MgZn2S2Se (#156); DFT-PBEsol; unit-cell parameter a: 3.921 angstrom; lattice parameter c: 9.643 angstrom; D_calc: 3.856 g cm⁻³; average nearest-neighbor distance ⟨d_NN⟩: 2.355 angstrom
Sr2ZrRuO6 (#87); DFT-r2SCAN; unit-cell parameter a: 5.667 angstrom; lattice parameter c: 8.123 angstrom; D_calc: 5.901 g cm⁻³; average nearest-neighbor distance ⟨d_NN⟩: 2.125 angstrom; minimum first-shell coordination distance d_min of Ru: 1.983 angstrom; distance from Ru to its farthest first-shell neighbor: 1.989 angstrom
TaVF (Cm), +3% biaxial strain in the (001) plane; DFT (LDA); unit-cell parameter a: 4.505 angstrom; unit cell dimension b: 3.150 angstrom; lattice parameter c: 5.708 angstrom; D_calc: 10.36 g cm⁻³; average nearest-neighbor distance ⟨d_NN⟩: 2.107 angstrom; minimum first-shell coordination distance d_min of V: 2.026 angstrom
Pt2Ni2GeSi3 (#6), (001) plane strained biaxially by +0.8%; DFT-PBEsol; unit-cell parameter a: 5.394 angstrom; unit cell dimension b: 3.533 angstrom; lattice parameter c: 5.799 angstrom; D_calc: 9.985 g cm⁻³; average nearest-neighbor distance ⟨d_NN⟩: 2.336 angstrom; minimum first-shell coordination distance d_min of Pt: 2.412 angstrom
AlB2-type NbB2 (#191), (0001) plane strained biaxially by -1.2%; DFT-PBEsol; unit-cell parameter a: 3.059 angstrom; lattice parameter c: 3.319 angstrom; D_calc: 7.071 g cm⁻³; average nearest-neighbor distance ⟨d_NN⟩: 1.985 angstrom; minimum first-shell coordination distance d_min of B: 1.766 angstrom; distance from B to its farthest first-shell neighbor: 1.766 angstrom; vs experiment: unstrained NbB2 (hexagonal, P6/mmm): density 6.97 g/cm³; unstrained NbB2 (ε, hexagonal, P6/mmm): a = 3.089, c = 3.303 Å
Bi2FeNiO6 (R3); DFT-PBEsol; unit-cell parameter a: 5.455 angstrom; lattice parameter c: 13.17 angstrom; D_calc: 9.226 g cm⁻³; average nearest-neighbor distance ⟨d_NN⟩: 2.005 angstrom; minimum first-shell coordination distance d_min of Ni: 1.981 angstrom; distance from Ni to its farthest first-shell neighbor: 2.054 angstrom
Ta3Nb5N8 (Imm2), -1.2% uniaxial strain along [001]; DFT-PBE; unit-cell parameter a: 2.990 angstrom; unit cell dimension b: 22.41 angstrom; lattice parameter c: 5.095 angstrom; D_calc: 10.89 g cm⁻³; average nearest-neighbor distance ⟨d_NN⟩: 2.198 angstrom; minimum first-shell coordination distance d_min of Nb: 2.204 angstrom
SnPb3O4 (#107); rev-vdW-DF2; unit-cell parameter a: 5.628 angstrom; lattice parameter c: 10.00 angstrom; D_calc: 8.430 g cm⁻³; average nearest-neighbor distance ⟨d_NN⟩: 2.266 angstrom; minimum first-shell coordination distance d_min of O: 2.215 angstrom; distance from O to its farthest first-shell neighbor: 2.353 angstrom
Cu2ZnO4 (#141); DFT-PBE; unit-cell parameter a: 5.496 angstrom; lattice parameter c: 10.81 angstrom; D_calc: 5.217 g cm⁻³; average nearest-neighbor distance ⟨d_NN⟩: 1.882 angstrom; minimum first-shell coordination distance d_min of Cu: 1.864 angstrom; distance from Cu to its farthest first-shell neighbor: 1.864 angstrom
NaMnO2 (#13), (010) plane strained biaxially by -1.6%; DFT-PBEsol; unit-cell parameter a: 2.787 angstrom; unit cell dimension b: 6.352 angstrom; lattice parameter c: 5.451 angstrom; D_calc: 4.392 g cm⁻³; average nearest-neighbor distance ⟨d_NN⟩: 2.008 angstrom; minimum first-shell coordination distance d_min of Na: 2.325 angstrom; vs experiment: unstrained NaMnO2 (β, Pmmn): density 4.2 g/cm³
CoCu (P-6m2), +0.8% uniaxial strain along [11-20]; DFT-PBEsol; unit-cell parameter a: 2.455 angstrom; lattice parameter c: 4.157 angstrom; D_calc: 9.319 g cm⁻³; average nearest-neighbor distance ⟨d_NN⟩: 2.455 angstrom; minimum first-shell coordination distance d_min of Co: 2.455 angstrom; distance from Co to its farthest first-shell neighbor: 2.523 angstrom
Ba2BiTaO6 (#148), (0001) plane strained biaxially by +2%; DFT-PBE; unit-cell parameter a: 6.271 angstrom; lattice parameter c: 14.59 angstrom; D_calc: 7.624 g cm⁻³; average nearest-neighbor distance ⟨d_NN⟩: 2.216 angstrom; minimum first-shell coordination distance d_min of O: 2.025 angstrom; distance from O to its farthest first-shell neighbor: 2.025 angstrom